First-principles data

| Crystal | System | Method | Remark | Ag 3d BE shift referenced to the silver-on-zinc defect with charge -1 [eV] | Initial-state term of ΔEB(Ag 3d) (reference: Ag on the Zn site, defect charge -1) [eV] | Ag 3d XPS shift due to final-state effects (referenced to silver substituting for zinc in the -1 charge state) [eV] |
|---|---|---|---|---|---|---|
| wurtzite ZnO | In(Zn)–Ag(Zn) center, charge 0, atom: Ag with 4 O at 2.25 to 2.37 Å, part of the defect | r2SCAN ΔSCF | such values missed their lab check, which had only other elements | 0.49 | 0.52 | -0.03 |